According to DFT (PBEsol), W replacing Ni at a (011) twin boundary in NiSi (MnP-type) (solute coverage 1.51 atoms/nm²) (remark: not checked against measurements) has a segregation energy from the same sort of site in bulk NiSi (negative if bound) at the most stable site of -0.15 eV.